compound & space group & system & functional & remark & result & measured \\
\hline
ordered Sb$_{2}$Te$_{2.5}$Se$_{0.5}$(010) surface & Cm, No. 8 & film 6.3 angstroms in thickness & LDA & - & work function 4.54 eV & - \\
copper chromium diselenide & R3m, No. 160 & - & PBEsol & - & net magnetization 0.75 μB/atom & - \\
AlN & Fm-3m & - & PBE & - & enthalpy of formation -1.18 eV per atom & AlN (hexagonal, P63mc): formation enthalpy = -318 kJ/mol (298.15 K) \\
ordered In$_{0.5}$Ga$_{0.5}$Se & Cm, No. 8 & sheet, 2L & PBEsol+D3 & doubtful & ionization energy 5.22 eV & - \\